Simulation summary

Q: What does r2SCAN+rVV10 give for rhombohedral NdTlTe₂ (R3̄m) (T/K = 300)?
A: The phonon frequency below which 50% of the heat is carried is 27 cm-1 and the phonon frequency below which 90% of the heat is carried is 106 cm-1.

Q: What does r2SCAN+rVV10 give for orthorhombic DySBr (Pmmn)?
A: The average on-site force constant of Dy is 143 N/m, the average on-site force constant of S is 119 N/m and the average on-site force constant of Br is 64 N/m.